Calculated properties

Crystal & Space group & Method & Result \\
\hline
NiMg$_5$La & No. 63 & r2SCAN & nearest neighbours (La–Ni) 2.64 Å; nearest neighbours (Mg–Ni) 2.70 Å; nearest neighbours (Mg–Mg) 3.01 Å \\
Au$_3$CuBa$_2$Ge$_4$ & No. 115 & r2SCAN & reflectance (450 nm) 42 %; reflectance (550 nm) 47 %; reflectance (633 nm) 54 %; reflectance (650 nm) 54 % \\